copper (110)/SrZn2P2 (0001) junction | r²SCAN+rVV10 (remark: this method failed a lab check: work of separation) | separation work 2.25 J/m2
CdZnTe2 (001) [zincblende (100)]/zinc diselenide (100) junction | r²SCAN+rVV10 | separation work 0.50 J/m2 | shortest nearest-neighbor distance across the interface 2.56 Å | potential step due to the interface dipole 0.07 eV